Simulation summary

| Crystal | Space group | Functional | Computed band gap [eV] |
|---|---|---|---|
| NiGaTe2 | C2/m, monoclinic | r2SCAN+rVV10 | 0.00 |
| Ni2GeO4 | Fd-3m, cubic | HSE | 3.88 |
| CuZr2MoN4 | P-6m2, hexagonal | r²SCAN | 0.00 |
| InZr3F13 | P-3m1, trigonal | HSE | 4.34 |
| SrGaS3 | Pbca, orthorhombic | r2SCAN+rVV10 | 2.75 |
| CoMn2Br6 | Pnnm, orthorhombic | HSE | 3.17 |
| Na6Li2Co5MnW6O28 | Cm | HSE | 2.52 |
| VWSiO5 | C2/c | HSE | 1.06 |
| SrCuZnF7 | P21/c, monoclinic | HSE | 3.63 |
| Rb3VS4 | I-43m, cubic | GW (G₀W₀@HSE06) | 3.46 |
| Ti3Fe4Ge6 | P21/m, monoclinic | GGA-PBEsol | 0.00 |
| CaCu3HfTc3O12 | P21/m | r2SCAN+U | 0.56 |
| spinel MnCr2S4 | Fd-3m, cubic | HSE | 2.20 |
| Mg2FeGaMo2O8 | Imm2, orthorhombic | r2SCAN+U | 1.77 |
| K2Na3B3 | P6/mmm, hexagonal | r²SCAN | 0.00 |
| SnWO5 | P-1, triclinic | r2SCAN+rVV10 | 2.32 |